DFT results

Task: estimate the r2SCAN+rVV10 result for the reaction O-W(NtBu)2(NMe2)* + H → O-W(NtBu)2(NMeCH2)* + H2 (hydrogen abstraction by a radical; following O-H* + W(NtBu)2(NMe2)2 → O-W(NtBu)2(NMe2)* + HNMe2; the grafted W is bonded to one O of the surface) on α-cristobalite SiO₂(101) at a hydroxyl coverage of 4.9 nm⁻² (one OH per silanol Si) (cell area 1.63 nm²) (remark: not checked against measurements; no other adsorption site was searched).
Answer: reactant E_ad (negative for exothermic adsorption) -0.06 eV

Task: estimate the RPBE//r2SCAN+rVV10 result for the etch step (*Ge)(*GeH)2GeF + H2O(g) → (*GeH)2GeF(OH) + *GeH (H2O breaking the Ge-Ge back bond) on hydrogen-terminated germanium (110) with one Ge-H bond per top-layer atom (cell area 1.36 nm²) (remark: not checked against measurements).
Answer: initial-state adsorption energy E_ad (negative for binding) -0.04 eV and reaction energy ΔE_r (product relative to isolated reactants) 0.57 eV